PBE0-D3(BJ)//ωB97X-D3(BJ) run on gas-phase ligand-exchange reaction Mo(C₂H₅)Cl₃ + Zn(C₂H₅)₂ → Mo(C₂H₅)₂Cl₂ + Zn(C₂H₅)Cl (remark: not checked against measurements) finished: ΔH‡(298 K) relative to separated reactants on the triplet surface = 2.8 kJ/mol
r2SCAN run on RuAl (ruthenium aluminide) (Pm3̄m, #221), vacancy-mediated In diffusion, on Al's site, paired with a vacancy of Al (remark: this method missed its lab check; a structure wasn't relaxed in its final electronic state; an upper bound; the vacancy wasn't relaxed in its final electronic state) finished: Q at fixed vacancy concentration = 3.17 eV
HSE06 run on N on Si's site near the interface of pseudomorphic Si0.75Ge0.25 on Si(001), 7.2 Å into the Si from interface 1 (remark: one site in one model; shallow levels aren't counted) finished: thermodynamically stable charge state for E_F at the Si₀.₇₅Ge₀.₂₅ valence band maximum = 1 e, lowest-energy charge state with the Fermi level at the Si₀.₇₅Ge₀.₂₅ CBM = -1 e
rev-vdW-DF2 run on β-Si₃N₄(0001) with surface densities of 6.0 nm⁻² for NH₂ and 6.0 nm⁻² for NH, band of the bend of NH bonded to two Si (the 2nd highest in wavenumber of 4 such; one mode per cell) at the reacting site after the step N-H* + SiCl4 → N-SiCl3* + HCl, 1.5 nm² cell (remark: such values missed their lab check in r2SCAN+rVV10; the product may have lower forms) finished: harmonic frequency = 1201 cm^-1
rev-vdW-DF2 run on the reaction H2O* → OH* + H* on Ru(10-15) precovered with 1.2 dmbd per nm², 1.69 nm² cell, dmbd: 2,3-dimethylbutadiene finished: O-H bond length in the transition state (breaking bond) = 1.32 Å, modulus of the imaginary harmonic frequency of the transition structure on a rigid slab = 1309 cm^-1, net Bader charge of the adsorbate at the transition state = -0.34 e, ZPE correction to E_a,fwd = -0.22 eV
RPBE run on Mn_Si substitutional defect at the coincidence interface formed by the Si-terminated (111) surfaces of CoSi₂ and zinc-blende SiC, one solute atom per 1.10 nm², matched at 9:13 surface cells, rotated by 13.9°, SiC strained by 1.5% and 1.5% (remark: not checked against measurements; an idealized interface, with no sites tried inside the SiC) finished: solute binding energy at the most stable site relative to a substitutional site in bulk CoSi₂, negative if bound = -0.37 eV
HSE06 run on ferroelectric lithium niobate (R3c, #161), Ta_Li center (remark: spin-orbit coupling matters here, and is left out; less sure for a partly filled d or f shell; the host's gap is unsure) finished: transition level (4+/3+) below E_c = 1.00 eV, triple donor level (3+/2+) below E_c = 0.58 eV
HSE06 on r2SCAN geometries run on amorphous indium-gallium oxide (2:1 In:Ga), O atom (bonded to 3 In; 2.59 Å from the defect) at an O vacancy with one H 4.1 Å away (charge -1; as H on metal; the missing O was bonded to 1 In and 2 Ga; the metals nearest to the vacant site are In at 1.6 Å, In at 1.6 Å, In at 2.9 Å, In at 3.2 Å and Ga at 3.5 Å) (remark: such values missed their lab check; a learned potential made the glass; metals trap two of the electrons, and in HSE06 such forms are almost never as stable as charge +1) finished: ¹⁷O quadrupolar coupling constant C_Q = 6.46 MHz
r2SCAN+rVV10//rev-vdW-DF2 run on the reaction Ir(hfac)(CO)2* → Ir(CF3C(O)CC(CF3)O)(CO)2* + H* on Ir(111) precovered with 5.6 NH per nm², 1.61 nm² cell, hfac: hexafluoroacetylacetonate (remark: the same calculation in rev-vdW-DF2 missed its lab check on clean surfaces' barriers; the layer has a lower arrangement that the search missed; the barrier may be too high, as the path starts above the reactants' lowest state; counts from the reactant's rearranged layer; the top may be too high, as its layer is in a higher form than the reactant's; the search may have missed a lower arrangement of the layer) finished: apparent activation energy relative to the gas-phase reactant = -1.53 eV, transition-state energy relative to that on the clean surface, both referenced to the gas phase = 1.04 eV
RPBE//rev-vdW-DF2 run on reaction Rh(CH2CHCH2)(CO)2(g) + 7/2 H2(g) → Rh(s) + 2 CO(g) + 3 CH4(g) (remark: this method missed its lab check, putting depositions too far uphill) finished: electronic reaction energy ΔE_r = -2.28 eV, thermodynamic driving force as ΔG of reaction at 200 °C, each gas at 1 bar = -2.30 eV, thermodynamic driving force as ΔG of reaction at 300 °C, each gas at 1 bar = -2.39 eV, thermodynamic driving force as ΔG of reaction at 400 °C, each gas at 1 bar = -2.47 eV
HSE06 run on HfSiO4 (I41/amd), Si on Hf's site next to interstitial H, in its lowest form at each charge (remark: not checked against measurements) finished: change in charged-state formation energy at E_F = VBM, q = +1, hydrostatic ΔV/V = -1.5% = -124 meV, change in charged-state formation energy at E_F = VBM, q = +1, hydrostatic ΔV/V = +1.5% = 97 meV, formation energy at -2% (001) biaxial strain relative to the unstrained crystal, charge state +1, Fermi level at the valence band maximum = -644 meV, formation energy at +2% (001) biaxial strain relative to the unstrained crystal, charge state +1, Fermi level at the valence band maximum = 468 meV, strain-induced shift in formation energy for the lowest-energy defect orientation, uniaxial stress along [100], -1% strain, q = +1, E_F = E_VBM = -220 meV, strain-induced shift in formation energy for the lowest-energy defect orientation, uniaxial stress along [100], +1% strain, q = +1, E_F = E_VBM = 39 meV
optB88-vdW//rev-vdW-DF2 run on atom of iodine bound to the silicon-terminated (101̄2) face of NbSi₂ already covered with 9.1 chlorine atoms per square nanometer, 1.53 nm² cell (remark: the same calculation in rev-vdW-DF2 missed its lab check on clean surfaces; the surface itself rearranges; the layer rearranges into a higher form than its reference, and a lower one may exist; the layer has a lower arrangement that the search missed; the search may have missed a lower arrangement of the layer; may include a further rebuilding of the surface) finished: adsorbate binding energy (negative = attractive) = -1.71 eV, adsorption energy relative to that on the clean surface (positive = destabilized) = 1.06 eV
PBEsol ΔSCF on HSE06 geometries run on amorphous HfO₂ on an amorphous InGa₃Zn₂O₈ substrate, O atom (bonded to 3 Hf at 2.05 to 2.12 Å; 5.5 Å into the amorphous HfO2 from the interface) in a stack (remark: atoms' shifts narrowly missed their lab check; one small model of the interface) finished: O 1s chemical shift from the average binding energy in the bulk-like region of the amorphous HfO₂ = -0.10 eV, initial-state contribution to the O 1s core-level shift relative to the mean line inside the amorphous HfO₂ = -0.08 eV, screening contribution to the O 1s binding energy shift relative to the average in the amorphous HfO₂ interior = -0.02 eV
ωB97M-V/SMD//B3LYP-D4 run on cleavage of the Si-N bond in Si(NH₂)₃-NH₂ (a Si3N4 model cluster) by aqueous F⁻, 6 further explicit waters, etchant at 1 mol/L, associative path (remark: this method missed its lab check; ωB97M-V's Si-N barriers are far below those from measured etch rates) finished: ΔE‡_elec(gas) contribution to ΔG‡ (25 °C) = 3.5 kJ/mol, continuum solvation component of the Gibbs free energy barrier at 25 °C = -25.2 kJ/mol, zero-point vibrational energy (ZPVE) contribution to the Gibbs energy of activation at 25 °C = 12.6 kJ/mol, thermal enthalpy contribution to the Gibbs free energy of activation at 25 °C = -2.6 kJ/mol, entropic component of the activation free energy (−TΔS, 25 °C) = 56.0 kJ/mol
r2SCAN+rVV10 run on T-phase (P42/nmc) Hf₀.₅Zr₀.₅O₂ (100) film with 8 layers of metal ions and vacuum on both sides, indexed on a 3.6 × 3.6 × 5.2 Å cell, Hf and Zr in alternate planes, with 3 HF taken up on each face per 37 Å² cell (remark: not checked against measurements; it may have no barrier to the lower form; sensitive to the arrangement of H; only metastable; the k-mesh can miss a band edge) finished: surface ionization potential on the side where the vacuum level lies higher = 7.77 eV, IP (surface with the lower vacuum level) = 7.26 eV, electron affinity of the surface with the higher vacuum level = 3.39 eV, χ (surface with lower E_vac) = 2.88 eV, calculated VBM–CBM gap (counting any surface states) = 4.38 eV
r2SCAN run on melt-quenched amorphous InGaZnO₄ (quench rate 270 K/ps), Ga atom (bonded to 4 O; to 5 O without the defect; 2.70 Å from the defect) at interstitial H (charge +1; as a hydroxyl; nearest metals Zn at 2.3 Å, Zn at 2.6 Å, In at 2.7 Å, Ga at 2.7 Å and Zn at 2.7 Å) (remark: such values missed their lab check; a learned potential made the glass) finished: ⁷¹Ga quadrupolar coupling constant C_Q = 12.9 MHz, EFG asymmetry parameter η = 0.63
PBEsol on r2SCAN geometries run on W (tungsten) (Pm3̄n, #223), Pd dissolved (remark: the same calculation in r2SCAN missed its lab check) finished: equilibrium interstitial diffusion activation energy Q, measured from its lowest-energy site = 7.29 eV
r2SCAN+rVV10 run on single Sc atom on S-deficient freestanding monolayer 1T-TiS₂, with a closest pair of S atoms removed from the top and bottom surfaces, at the transition state for passing through finished: sheet deformation energy = 2.81 eV
CCSD(T)//ωB97X-D3(BJ) run on gas-phase dissociative electron attachment e⁻ + YH(NMe2)2 → Y(NMe2)2 + H⁻ (remark: not checked against measurements) finished: 0 K thermochemical limit for the reaction = 2.32 eV
r2SCAN on HSE06 geometries run on corundum (alumina), Mo_Al center, charge +1, spin 1, about C1 symmetry, nucleus: Al with 6 O at 1.83 to 1.99 Å, 3.54 Å from the atom with the most spin, mean of 2 alike finished: ²⁷Al quadrupolar coupling constant = 2.66 MHz, site spin magnetisation (Voronoi-cell integration) = 0.004 electrons
optB86b-vdW run on a bilayer of HfSSe (Se-Hf-S from the bottom) on GaSe in AbbA CaB stacking, sites lettered from the bottom, anions in capitals, strained to a common lattice (remark: not checked against measurements; sensitive to the choice of valence shells) finished: ΔE relative to the AbbA BcA configuration = 11.72 meV per unit cell, vdW gap d_vdW (atomic plane to atomic plane) = 3.210 Å
r2SCAN run on amorphous indium gallium zinc oxide with an atomic ratio of In:Ga:Zn = 5:1:6, Zn atom (bonded to 5 O; to 6 O without the defect; 2.67 Å from the defect) at an O vacancy holding one H (charge +1; as H on metal; the missing O was bonded to 2 In and 2 Zn; nearest metals In at 1.8 Å, In at 2.1 Å, Zn at 2.4 Å, Zn at 2.7 Å and Zn at 2.9 Å) (remark: such values missed their lab check; a learned potential made the glass; includes a lasting rearrangement of the glass) finished: ⁶⁷Zn quadrupolar coupling constant C_Q = -20.4 MHz, EFG asymmetry parameter η = 0.81
r2SCAN run on amorphous In-Zn oxide (In:Zn = 1:1), O atom (bonded to 4 In; 2.76 Å from the defect) at an O vacancy holding two H (charge +2; as one H on metal and a hydroxyl; the missing O was bonded to 3 In and 1 Zn; nearest metals Zn at 1.8 Å, In at 2.2 Å, In at 2.3 Å, In at 2.8 Å and In at 3.0 Å) (remark: such values missed their lab check; a learned potential made the glass) finished: ¹⁷O quadrupolar coupling constant C_Q = -2.14 MHz, EFG asymmetry parameter η = 0.74
binary-encounter-Bethe (BEB) theory on G0W0 levels//ωB97X-D3(BJ) run on gaseous Si(OEt), name: ethoxosilicon (remark: not checked against measurements) finished: total electron ionization cross section at 50 eV = 10.8 Å², total electron ionization cross section at 70 eV = 11.2 Å², total electron ionization cross section at 100 eV = 10.8 Å², total electron ionization cross section at 200 eV = 8.42 Å², total electron ionization cross section at 500 eV = 4.89 Å², total electron ionization cross section at 1000 eV = 2.95 Å²